DFT results

In experiments on CoSi (cubic, P213), the density is 6.6 g/cm³. Within r²SCAN, orthorhombic cobalt monosilicide (space group Pnma, No. 62) is found to have a crystal density of 6.29 g cm⁻³, a decomposition energy ΔE$_d$ (compound minus competing phases) of 50 meV per atom and a crystal binding energy relative to isolated atoms of 5.11 eV atom⁻¹.
monoclinic Cu$_2$TiO$_3$(SeO$_3$) (space group C2/m, No. 12) was studied in r2SCAN+rVV10, where its crystal density equals 4.60 g cm⁻³, its decomposition energy ΔE$_d$ (compound minus competing phases) equals 40 meV per atom and its crystal binding energy relative to isolated atoms equals 4.85 eV atom⁻¹.
Lu3Sc3V6Ge5Si (space group Imm2) was studied in r²SCAN, where its crystal density equals 6.80 g cm⁻³, its decomposition energy ΔE$_d$ (compound minus competing phases) equals 34 meV per atom, its crystal binding energy relative to isolated atoms equals 4.97 eV atom⁻¹ and its Fermi-level density of states equals 0.40 per eV per atom.
Within r2SCAN+rVV10, Cu2CoSe3 (space group C2/m) is found to have a crystal density of 6.41 g cm⁻³, a decomposition energy ΔE$_d$ (compound minus competing phases) of 148 meV per atom, a crystal binding energy relative to isolated atoms of 3.70 eV atom⁻¹ and a Fermi-level density of states of 0.51 per eV per atom.
Measurements on Ag2S (P21/c) find a density of 7.3 g/cm³ (293 to 298 K) and a cohesive energy of 3.03 eV per atom (heats of formation). triclinic disilver sulfide (space group P1, No. 1) (no spin) was studied in r2SCAN+rVV10, where its crystal density equals 6.66 g cm⁻³ and its crystal binding energy relative to isolated atoms equals 3.21 eV atom⁻¹.
Within r2SCAN+U, Fe11O16 (space group Cmc21) is found to have a crystal density of 4.97 g cm⁻³ and a decomposition energy ΔE$_d$ (compound minus competing phases) of 34 meV per atom.
Within r²SCAN, orthorhombic YTi$_3$N$_5$ (space group Pbcm, No. 57) is found to have a crystal density of 5.21 g cm⁻³, a decomposition energy ΔE$_d$ (compound minus competing phases) of 18 meV per atom, a crystal binding energy relative to isolated atoms of 6.45 eV atom⁻¹ and a Fermi-level density of states of 0.01 per eV per atom.
Within r²SCAN, monoclinic ScGa$_3$O$_6$ (space group P2$_1$/m, No. 11) is found to have a crystal density of 5.22 g cm⁻³, a decomposition energy ΔE$_d$ (compound minus competing phases) of 5 meV per atom and a crystal binding energy relative to isolated atoms of 5.48 eV atom⁻¹.
Ta3Fe2Si (space group Pm) was studied in r²SCAN, where its crystal density equals 13.02 g cm⁻³, its decomposition energy ΔE$_d$ (compound minus competing phases) equals 46 meV per atom, its crystal binding energy relative to isolated atoms equals 6.63 eV atom⁻¹ and its Fermi-level density of states equals 0.56 per eV per atom.
Within r²SCAN, rhombohedral Tc$_2$Be$_{17}$ (space group R-3m, No. 166) is found to have a crystal density of 3.66 g cm⁻³, a decomposition energy ΔE$_d$ (compound minus competing phases) of 11 meV per atom, a crystal binding energy relative to isolated atoms of 4.22 eV atom⁻¹ and a Fermi-level density of states of 0.24 per eV per atom.
orthorhombic Ag$_5$Au$_3$Si$_2$ (space group Pmma, No. 51) was studied in r²SCAN, where its crystal density equals 10.96 g cm⁻³ and its crystal binding energy relative to isolated atoms equals 3.43 eV atom⁻¹.
WSi (space group P4/nmm) was studied in r²SCAN, where its crystal density equals 12.58 g cm⁻³, its decomposition energy ΔE$_d$ (compound minus competing phases) equals 6 meV per atom, its crystal binding energy relative to isolated atoms equals 6.55 eV atom⁻¹ and its Fermi-level density of states equals 0.19 per eV per atom.
Within r2SCAN+rVV10, tetragonal Al(NO$_3$)$_2$F (space group P4bm, No. 100) is found to have a crystal density of 2.42 g cm⁻³, a decomposition energy ΔE$_d$ (compound minus competing phases) of -23 meV per atom and a crystal binding energy relative to isolated atoms of 4.39 eV atom⁻¹.
Within r²SCAN, monoclinic Rb$_2$CuVO$_4$ (space group P2$_1$/m, No. 11) is found to have a crystal density of 3.90 g cm⁻³, a decomposition energy ΔE$_d$ (compound minus competing phases) of 19 meV per atom and a crystal binding energy relative to isolated atoms of 4.75 eV atom⁻¹.
orthorhombic TiV$_5$ZnGa (space group Cmmm, No. 65) was studied in r²SCAN, where its crystal density equals 6.37 g cm⁻³, its decomposition energy ΔE$_d$ (compound minus competing phases) equals 57 meV per atom, its crystal binding energy relative to isolated atoms equals 4.20 eV atom⁻¹ and its Fermi-level density of states equals 0.69 per eV per atom.
Within r²SCAN, Pr2Cd6O8(O2) (space group P-1) is found to have a crystal density of 7.27 g cm⁻³ and a decomposition energy ΔE$_d$ (compound minus competing phases) of 114 meV per atom.